## β-Si3N4 (0001) facet functionalized with OH at 6.0/nm² and NH at 6.0/nm², N atom (in C8H25HfN4; bonded to H, 2 C and Hf; donating an H bond to O) of reacted Hf(NMe2)4 (turned into C8H25HfN4 (with H from the slab, on O)), adsorbate coverage of 0.67 per nm²
r²SCAN ΔSCF on r²SCAN+rVV10 geometries results
remark: its lab check passed, but had no case like this; the surface is metastable, as it has a lower form; other products may be lower
core-level N 1s binding energy (from the vacuum level of the adsorbate-free surface, calibrated to one measured line): 405.75 eV
core-level N 1s binding-energy shift (relative to the substrate's own line): 2.92 eV
initial-state part of the N 1s shift (relative to the substrate's own line): 2.03 eV
final-state (screening) part of the N 1s shift (relative to the substrate's own line): 0.89 eV

## dried amorphous SiO2, with strained, exposed Si and 1.4 free OH per nm², N atom (in H6NSi2; bonded to 2 Si, and to Si of the surface) of reacted trisilylamine (split into H6NSi2 (on Si) and SiH3 (on O)), coverage 0.69 per nm²
HSE06 ΔSCF on r²SCAN+rVV10 geometries results
remark: its lab check passed, but had no case like this; one small patch, and a learned potential made the glass; the surface is metastable, as it has a lower form; other products may be lower
core-level N 1s binding energy (from the vacuum level of the adsorbate-free surface, calibrated to one measured line): 403.63 eV

## a-Al2O3 functionalized with OH at 7.2 groups/nm², N atom (bonded to 2 C and Al, and to Al of the surface) of intact adsorbed Al(NMe2)3, adsorbate coverage of 0.90 per nm²
HSE06 ΔSCF on r²SCAN+rVV10 geometries results
remark: its lab check passed, but had no case like this; one small patch, and a learned potential made the glass; the surface is metastable, as it has a lower form; at best metastable, as a reacted form is lower; a bond of the surface opens
core-level N 1s binding energy (from the vacuum level of the adsorbate-free surface, calibrated to one measured line): 403.93 eV